First-principles data

Calculations on CuGa2PS2 (I-4m2) (+3% uniaxial strain along [001]) with revTPSS yield a hole effective mass (harmonic mean over directions) of 0.329 mₑ.

Calculations on wolframite-type magnesium tungstate (ε = -1.5% along [010], all other strain components zero) with DFT-PBEsol (remark: doubtful) yield a hole effective mass (harmonic mean over directions) of 3.844 mₑ.

Calculations on PbSnS2 (Amm2) (+1% equibiaxial strain in (001)) with TASK yield a hole effective mass (harmonic mean over directions) of 0.243 mₑ.

With DFT (r2SCAN), we obtain for ScBiS3 (R3c) (remark: doubtful: two programs disagree under PBEsol) a hole effective mass (harmonic mean over directions) of 0.995 mₑ.